{"formula": "the reaction SiH2SiH2* → 2 SiH2* on Si-terminated tetragonal WSi2(112)", "xc": "r2SCAN+rVV10//rev-vdW-DF2", "remark": "not checked against measurements", "reaction energy (each species adsorbed separately) [eV]": -0.31}
{"formula": "scission of the Si-N bond of Si(OH)3-N(SiH3)2 (a Si3N4 model cluster) by HF2⁻ in aqueous solution", "case": "3 further explicit waters, etchant at 1 mol/L, associative path", "xc": "r2SCAN-D4/SMD//B3LYP-D4", "remark": "this method missed its lab check; ωB97M-V's Si-N barriers are far below those from measured etch rates", "Gibbs energy barrier at 25 °C (largest rise from the reactants or any minimum reached first) [kJ/mol]": 49.6, "log10 of the Eyring rate per bond in s⁻¹ (25 °C, 1 mol/L of etchant)": 4.1}
{"formula": "clean GaN(000-1)-2×2 with Ga adatoms", "case": "neutral O atom on N's site, 1.05 nm² cell", "xc": "r2SCAN+rVV10", "remark": "this method missed its lab check; includes a rearrangement of the surface; the polar slab has an unscreened field; the reference has a trapped carrier, so it depends on that one's depth", "segregation energy from the fifth atomic layer to the top atomic layer (a site that bears an adatom) (negative if favourable) [eV]": -0.66, "segregation energy from the fifth atomic layer to the third atomic layer (negative if favourable) [eV]": -0.33}
{"formula": "α-cristobalite SiO2(101) with 4.9 Q3 silanols (single Si-OH) per nm²", "case": "reaction O-H* + SiHCl3 → O-SiHCl2* + HCl (first ligand exchange), 1.63 nm² cell", "xc": "transition-state theory on rev-vdW-DF2//r2SCAN+rVV10", "remark": "r2SCAN+rVV10 missed its lab check on barriers", "log10 of the rate constant of crossing the barrier in s⁻¹ (from the adsorbed state, 300 °C)": 4.7, "log10 of the rate constant of crossing the barrier in s⁻¹ (from the adsorbed state, 400 °C)": 5.7}